Computed values

## freestanding (101)-oriented tetragonal ZrO2 (P42/nmc) thin film with a thickness of 3 cation layers, indexed on a 3.6 × 3.6 × 5.2 Å cell, with 4 H2O taken up on each face per 45 Å² cell
one-shot HSE06 on r2SCAN+rVV10 orbitals and geometries results
remark: not checked against measurements; sensitive to the arrangement of H; the k-mesh can miss a band edge
ionization energy averaged over both surfaces: 6.71 eV
electron affinity referenced to the mean vacuum level of the two surfaces: 0.95 eV
computed band gap (counting any surface states): 5.76 eV

## free-standing HfO2 slab (parent phase: non-polar orthorhombic Pbcn, orientation: (001), cation layers: 5), indexed on a 4.9 × 5.7 × 5.2 Å cell, bare
one-shot HSE06 on r2SCAN+rVV10 orbitals and geometries results
remark: not checked against measurements; the k-mesh can miss a band edge
ionization energy averaged over both surfaces: 7.58 eV
electron affinity referenced to the mean vacuum level of the two surfaces: 2.40 eV
computed band gap (counting any surface states): 5.18 eV

## substrate-free Hf0.5Zr0.5O2 film 6 cation layers thick, cut parallel to the (100) plane of the antipolar Pbca crystal, indexed on a 10.0 × 5.2 × 5.1 Å cell, Hf and Zr in alternate planes, bare
one-shot HSE06 on r2SCAN+rVV10 orbitals and geometries results
remark: this method missed its lab check; the k-mesh can miss a band edge
IE from the bulk valence band edge (two-face mean): 8.60 eV